Calculated properties

r2SCAN predicts that hexagonal MoPt$_3$ [P6$_3$/mmc] has a calculated bandgap of 0.00 eV.
PBEsol predicts that cubic TiNbMoCu [F$\bar{4}$3m] (+0.5% biaxial strain in the (001) plane) has a calculated bandgap of 0.00 eV.
r2SCAN predicts that tetragonal ordered Ge$_{0.2}$Si$_{0.8}$C [I$\bar{4}$m2] has a calculated bandgap of 1.72 eV.
HSE06 predicts that Zr2OS [P63/mmc] has a calculated bandgap of 0.00 eV.
CAM-B3LYP gives hexagonal CsCuTe [P$\bar{6}$m2] a calculated bandgap of 4.04 eV.
HSE06 predicts that triclinic MgCdSn$_2$P$_2$As$_2$ [P1] (+1.5% uniaxial strain along [100]) has a calculated bandgap of 1.17 eV.
HSE06 gives monoclinic Lu$_2$AuZn [Pm] (on the lattice of Y2AuZn) a calculated bandgap of 0.00 eV.
HSE06 gives orthorhombic In$_3$AlAsP$_3$ [Pmm2] a calculated bandgap of 1.68 eV.
TASK gives triclinic Mg$_4$Hg$_2$Te$_3$S$_3$ [P1] a calculated bandgap of 2.17 eV.
HSE06 gives SrMgAg5 [I-4m2] (+1.5% uniaxial strain along [001]) a calculated bandgap of 0.00 eV.
HSE06+D3(BJ) predicts that PbS2 [R-3m] (on the lattice of SnS2) has a calculated bandgap of 0.70 eV.
B1WC predicts that trigonal Hf$_3$Sn$_2$S$_5$Se$_5$ [P3m1] has a calculated bandgap of 1.11 eV.
HSE06 predicts that triclinic La$_7$GaO$_{12}$ [P1] has a calculated bandgap of 5.35 eV.
r2SCAN gives orthorhombic Ti$_3$Nb [Cmcm] a calculated bandgap of 0.00 eV. In the lab, Ti3Nb (phase not stated) shows a band gap of 0 eV (a metal, no gap).
LDA gives rhombohedral ordered Mg$_{0.25}$Cd$_{0.75}$S [R3m] a calculated bandgap of 1.30 eV.
PBEsol gives cubic TaRu$_2$Cu [Fm$\bar{3}$m] (on the lattice of TaRu2Al) a calculated bandgap of 0.00 eV.